Pt3TeO8 in P63mc, hexagonal / r²SCAN / me* 1.30 m_e
HfTlNaF6 in P-31c, trigonal / r²SCAN / me* 0.77 m_e
RuBa2H6 in Fm-3m, cubic / r²SCAN / me* 1.20 m_e
Ti3Sm2Na2O10 in I4/mmm, tetragonal / r²SCAN / me* 0.63 m_e
CoKRbBr4 in P21/m, monoclinic / r2SCAN+U+rVV10 / me* 37.00 m_e
VBaO3Cl in Pnma, orthorhombic / r²SCAN / me* 3.80 m_e
Pu3CaRb2O12 in C2, monoclinic / r²SCAN / me* 15.00 m_e
Rb2N2F in C2/m, monoclinic / r²SCAN / me* 1.80 m_e
Ni12La18O41 in Cm, monoclinic / r2SCAN+U / me* 1.10 m_e
PaSeCl2 in P21/m, monoclinic / r2SCAN+rVV10 / me* 16.00 m_e
C15H13NO4 in P-1, triclinic / r2SCAN+rVV10 / me* 5.10 m_e
In2BaTe4 in I4/m, tetragonal / r2SCAN+rVV10 / me* 0.35 m_e
RuTl3Cl7 in Cm, monoclinic / r2SCAN+rVV10 / me* 9.40 m_e
CaSrBa2S4 in P2/m, monoclinic / r2SCAN+rVV10 / me* 0.47 m_e
Ba2NO6H3 in P-62m, hexagonal / r²SCAN / me* 5.60 m_e
C8HCsN4O2 in P-1, triclinic / r2SCAN+rVV10 / me* 17.00 m_e
C15H17O4P in P21, monoclinic / r2SCAN+rVV10 / me* 3.80 m_e
C15H11FO in Cc, monoclinic / r2SCAN+rVV10 / me* 4.60 m_e
Sn2KRb2Cl7 in C2/m, monoclinic / r2SCAN+rVV10 / me* 0.73 m_e
Np2AcK3Se6 in C2/m, monoclinic / r2SCAN+rVV10 / me* 0.61 m_e
IrRb2Cl4F2 in C2/m, monoclinic / r2SCAN+rVV10 / me* 7.30 m_e
Zn2LiK3H8 in P-3m1, trigonal / r²SCAN / me* 0.58 m_e
CrKRb2H6 in Fm-3m, cubic / r²SCAN / me* 1.00 m_e
CrS2O8 in P1, triclinic / r2SCAN+U / me* 12.00 m_e
Ga2Li2Te3Se in C2, monoclinic / r2SCAN+rVV10 / me* 0.56 m_e
AlFeTb3S7 in P63, hexagonal / r²SCAN / me* 5.40 m_e
RhTlNa2O4 in P2/m, monoclinic / r²SCAN / me* 0.62 m_e
VTaBaO6 in P3, trigonal / r²SCAN / me* 11.00 m_e
MoScO4Cl in P4/nmm, tetragonal / r²SCAN / me* 1.10 m_e
HfKRb2OF5 in I4mm, tetragonal / r²SCAN / me* 0.53 m_e
alpha-RuP4 in P21/c / r²SCAN / me* 0.76 m_e
AlCdLa3S7 in P63, hexagonal / r²SCAN / me* 1.30 m_e